DFT results

Within r2SCAN, Na₂BaSi₂O₆ (P2₁, monoclinic) (remark: signs depend on the cell's orientation) is found to have an e34 coefficient of 0.03 C/m² and an e36 coefficient of 0.05 C/m². Within r2SCAN, LaSeF (P-6m2) (remark: signs depend on the cell's orientation) is found to have an e22 coefficient of -0.83 C/m². Al5C3N (P63mc) was studied in r2SCAN (remark: signs depend on the cell's orientation), where its e15 coefficient equals 0.01 C/m², its e31 coefficient equals 0.07 C/m² and its e33 coefficient equals -0.49 C/m². Within r2SCAN, Mg₂ZnP₂ (magnesium zinc phosphide) (P3m1, trigonal) (remark: signs depend on the cell's orientation) is found to have an e15 coefficient of -0.74 C/m², an e22 coefficient of -0.01 C/m², an e31 coefficient of 0.55 C/m² and an e33 coefficient of -2.10 C/m². Within r2SCAN and HSE06, LiO3 (Imm2) (remark: signs depend on the cell's orientation) is found to have an e15 coefficient of 0.12 C/m², an e24 coefficient of -0.32 C/m², an e31 coefficient of 0.12 C/m², an e32 coefficient of 0.14 C/m² and an e33 coefficient of -0.10 C/m². ordered AgGa₀.₅Al₀.₅O₂ (I4̄, tetragonal) was studied in r2SCAN (remark: signs depend on the cell's orientation), where its e14 coefficient equals 0.42 C/m², its e15 coefficient equals 0.01 C/m², its e31 coefficient equals -0.18 C/m² and its e36 coefficient equals 0.15 C/m². Within r2SCAN, ordered Ba₀.₅Sr₀.₅Y₂O₄ (Pmc2₁, orthorhombic) (remark: signs depend on the cell's orientation) is found to have an e15 coefficient of 0.02 C/m², an e24 coefficient of -0.11 C/m², an e31 coefficient of 0.04 C/m², an e32 coefficient of -0.19 C/m² and an e33 coefficient of 0.24 C/m². Within r2SCAN+rVV10 and r2SCAN, BiO(NO₃) (Aem2, orthorhombic) (remark: signs depend on the cell's orientation) is found to have an e15 coefficient of 0.34 C/m², an e24 coefficient of 0.60 C/m², an e31 coefficient of 0.51 C/m², an e32 coefficient of 1.23 C/m² and an e33 coefficient of 1.85 C/m². CsC₄O₃SF₉ (P2₁, monoclinic) was studied in r2SCAN+rVV10 and r2SCAN (remark: signs depend on the cell's orientation), where its e14 coefficient equals -0.01 C/m², its e16 coefficient equals 0.00 C/m², its e21 coefficient equals -0.02 C/m², its e22 coefficient equals -0.01 C/m², its e23 coefficient equals 0.03 C/m² and its e25 coefficient equals 0.01 C/m². Within r2SCAN+rVV10 and r2SCAN, SrAg₂SnSe₃S (P1, triclinic) (remark: signs depend on the cell's orientation) is found to have an e11 coefficient of -0.17 C/m², an e12 coefficient of -0.03 C/m², an e13 coefficient of -0.16 C/m², an e14 coefficient of -0.03 C/m², an e15 coefficient of -0.21 C/m² and an e16 coefficient of -0.12 C/m². Within r2SCAN+rVV10 and r2SCAN, AsOF₃ (P1, triclinic) (remark: signs depend on the cell's orientation) is found to have an e31 coefficient of 0.19 C/m², an e32 coefficient of -0.05 C/m², an e33 coefficient of 0.22 C/m², an e34 coefficient of 0.01 C/m², an e35 coefficient of -0.02 C/m² and an e36 coefficient of 0.02 C/m². Within r2SCAN and HSE06, CoCr₂Se₃S (Cm, monoclinic) (remark: signs depend on the cell's orientation) is found to have an e31 coefficient of 0.03 C/m², an e32 coefficient of 0.01 C/m², an e33 coefficient of 0.03 C/m² and an e35 coefficient of 0.06 C/m². Within r2SCAN, Ga5P3Te2S (Pmm2) (remark: signs depend on the cell's orientation) is found to have an e15 coefficient of 0.21 C/m², an e24 coefficient of 0.20 C/m², an e31 coefficient of 0.19 C/m², an e32 coefficient of 0.03 C/m² and an e33 coefficient of 0.09 C/m². Within r2SCAN, Pr₄Si₃S₁₂ (R3c, rhombohedral) (remark: signs depend on the cell's orientation) is found to have an e15 coefficient of -0.63 C/m², an e22 coefficient of -1.38 C/m², an e31 coefficient of 0.14 C/m² and an e33 coefficient of -0.29 C/m². Within r2SCAN+rVV10 and r2SCAN, CaSb₂F₁₂ (C2, monoclinic) (remark: signs depend on the cell's orientation) is found to have an e34 coefficient of -0.02 C/m² and an e36 coefficient of 0.01 C/m². Within r2SCAN, Zn₄Be₃Si₃O₁₂S (P4̄3n, cubic) (remark: signs depend on the cell's orientation) is found to have an e14 coefficient of 0.07 C/m². Na₃SbS₃ (P2₁3, cubic) was studied in r2SCAN (remark: signs depend on the cell's orientation), where its e14 coefficient equals 0.14 C/m². Within r2SCAN+U and HSE06, VO₂ (vanadium oxide) (P1, triclinic) (remark: signs depend on the cell's orientation) is found to have an e31 coefficient of -0.01 C/m², an e32 coefficient of 0.13 C/m², an e33 coefficient of 0.02 C/m², an e34 coefficient of 0.28 C/m², an e35 coefficient of -0.54 C/m² and an e36 coefficient of 0.48 C/m². Within r2SCAN+U and HSE06, ZnNi₂AsO₆ (P1, triclinic) (remark: signs depend on the cell's orientation) is found to have an e21 coefficient of 0.54 C/m², an e22 coefficient of -0.97 C/m², an e23 coefficient of -0.07 C/m², an e24 coefficient of -0.32 C/m², an e25 coefficient of -0.40 C/m² and an e26 coefficient of 0.63 C/m². Within r2SCAN+U and HSE06, NiCr3(PO4)4 (Pm) (remark: signs depend on the cell's orientation) is found to have an e31 coefficient of 0.06 C/m², an e32 coefficient of -0.03 C/m², an e33 coefficient of -0.05 C/m² and an e35 coefficient of 0.16 C/m². Within r2SCAN, AuAsO₄ (I4̄, tetragonal) (remark: signs depend on the cell's orientation) is found to have an e14 coefficient of 0.05 C/m², an e15 coefficient of 0.23 C/m², an e31 coefficient of 0.14 C/m² and an e36 coefficient of 0.24 C/m². Gd₃Lu₅O₁₂ (gadolinium lutetium oxide) (P1, triclinic) was studied in r2SCAN and HSE06 (remark: signs depend on the cell's orientation), where its e11 coefficient equals 0.04 C/m², its e12 coefficient equals 0.03 C/m², its e13 coefficient equals 0.05 C/m², its e14 coefficient equals 0.00 C/m², its e15 coefficient equals 0.00 C/m² and its e16 coefficient equals 0.01 C/m². Within r2SCAN+U and HSE06, Ni2MnSnO6 (R3) (remark: signs depend on the cell's orientation) is found to have an e11 coefficient of 0.32 C/m², an e14 coefficient of 0.13 C/m², an e15 coefficient of 0.32 C/m², an e22 coefficient of 0.13 C/m², an e31 coefficient of 0.00 C/m² and an e33 coefficient of 0.08 C/m². B₂AsP (P4̄m2, tetragonal) was studied in r2SCAN (remark: signs depend on the cell's orientation), where its e15 coefficient equals -0.16 C/m² and its e31 coefficient equals -0.16 C/m².